Simulation summary

Pb4La4Ti7O24 (space group Cmce), (021) surface by r2SCAN (remark: may be polar) => E_surf 1.56 J m-2
As₄Cl₆Cs₃F₇O (space group P1) by HSE06, of the electrons alone, at long wavelengths => birefringence δ 0.215, refractive index 1.505
Ba2Sn (space group Fm-3m) by r2SCAN+rVV10 => E_form -0.72 eV/atom
NO₅Ta₂Y (space group Pc), (001) slab by r2SCAN => E_surf 1.59 J m-2